DFT results

Crystal  Space group  System  Functional  Remark  Result
low quartz (SiO2)  -  vacancy–hydrogen complex (V(Si)–H(i)), charge 0, spin 1/2, about C1 symmetry, nucleus: H with 1 O at 0.96 Å, part of the defect, 2.45 Å from the atom with the most spin  DD-PBE0 on HSE06 geometries  -  A_iso(¹H) 0.34 MHz; ¹H anisotropic hyperfine constant b (A∥ = a + 2b) 4.78 MHz; net unpaired spin inside the atomic Voronoi polyhedron -0.001 electrons
diamond cubic Si  Fd-3m, no. 227  iron–hydrogen complex (Fe(i)–H(i)), charge 0, spin 3/2, about Cs symmetry, nucleus: H with 1 Si at 1.58 Å, part of the defect, 3.47 Å from the atom with the most spin  HSE06 hybrid DFT  -  A_iso(¹H) 6.66 MHz; ¹H anisotropic hyperfine constant b (A∥ = a + 2b) 1.64 MHz; net unpaired spin inside the atomic Voronoi polyhedron 0.016 electrons; local s-channel spin population (PAW-sphere projection) 0.005 electrons
4H-SiC  P6_3mc, no. 186  chlorine–hydrogen complex (Cl(C)–H(i)), 4H polytype, charge -1, spin 1/2, on the hexagonal site of C, about C1 symmetry, nucleus: H with 1 Si at 1.49 Å, part of the defect, 5.26 Å from the atom with the most spin  PBEsol on HSE06 geometries  -  A_iso(¹H) -0.22 MHz; ¹H anisotropic hyperfine constant b (A∥ = a + 2b) 0.23 MHz; net unpaired spin inside the atomic Voronoi polyhedron 0.000 electrons
alpha-Al2O3  -  germanium–hydrogen complex (Ge(Al)–H(i)), charge -1, spin 1/2, about C3 symmetry, nucleus: H with 1 Ge at 1.48 Å and 1 Al at 1.84 Å, part of the defect, 1.48 Å from the atom with the most spin  r2SCAN on HSE06 geometries  -  A_iso(¹H) 144 MHz; ¹H anisotropic hyperfine constant b (A∥ = a + 2b) 2.81 MHz; net unpaired spin inside the atomic Voronoi polyhedron 0.061 electrons
baddeleyite-type HfO2  -  hydrogen–hydrogen complex (H(i)–H(i)), charge -1, spin 1/2, about Ci symmetry, nucleus: H with 1 H at 0.84 Å and 2 Hf at 2.05 to 2.48 Å, part of the defect and with the most spin, mean of 2 alike  PBEsol on HSE06 geometries  this charge is never the stable one  A_iso(¹H) 124 MHz; ¹H anisotropic hyperfine constant b (A∥ = a + 2b) 11.8 MHz; net unpaired spin inside the atomic Voronoi polyhedron 0.182 electrons